Ta3Ga [Pm-3n] / r²SCAN / average volume per atom: 17.2 A^3/atom
Ta2PtPd [Cmmm] / BEEF-vdW / average volume per atom: 16.6 A^3/atom
WInAl2 [I4/mmm] / OFR2 / average volume per atom: 16.5 A^3/atom
ScMo2Al4 [I4/mmm] / WC / average volume per atom: 16.3 A^3/atom